Simulation summary

Compound, Space group, Theory, Result
Rh2Sc5, Ibam, DFT-r2SCAN, mean atoms-in-molecules (AIM) basin volume for Sc 13.1 Å^3; mean atoms-in-molecules (AIM) basin volume for Rh 37.7 Å^3
Cu4O3, I41/amd, DFT-r2SCAN, mean atoms-in-molecules (AIM) basin volume for Cu 12.6 Å^3; mean atoms-in-molecules (AIM) basin volume for O 10.8 Å^3
AgCsO2, Cmcm, DFT-r2SCAN, mean atoms-in-molecules (AIM) basin volume for Cs 36.6 Å^3; mean atoms-in-molecules (AIM) basin volume for Ag 19.4 Å^3; mean atoms-in-molecules (AIM) basin volume for O 16.6 Å^3
CePd6Cd, P4/mmm, DFT-r2SCAN, mean atoms-in-molecules (AIM) basin volume for Ce 16.5 Å^3; mean atoms-in-molecules (AIM) basin volume for Pd 17.0 Å^3; mean atoms-in-molecules (AIM) basin volume for Cd 15.1 Å^3
reidite-type HfO4Si, -, DFT-r2SCAN, mean atoms-in-molecules (AIM) basin volume for Hf 9.5 Å^3; mean atoms-in-molecules (AIM) basin volume for Si 2.7 Å^3; mean atoms-in-molecules (AIM) basin volume for O 11.5 Å^3
YbAg, Pnma, DFT-r2SCAN, mean atoms-in-molecules (AIM) basin volume for Yb 19.5 Å^3; mean atoms-in-molecules (AIM) basin volume for Ag 30.9 Å^3
Au3CaIn3, Pmmn, DFT-r2SCAN, mean atoms-in-molecules (AIM) basin volume for Ca 15.5 Å^3; mean atoms-in-molecules (AIM) basin volume for Au 27.1 Å^3; mean atoms-in-molecules (AIM) basin volume for In 21.1 Å^3
IrRu4Zr5, P4/mmm, DFT-r2SCAN, mean atoms-in-molecules (AIM) basin volume for Zr 13.0 Å^3; mean atoms-in-molecules (AIM) basin volume for Ru 21.6 Å^3; mean atoms-in-molecules (AIM) basin volume for Ir 22.9 Å^3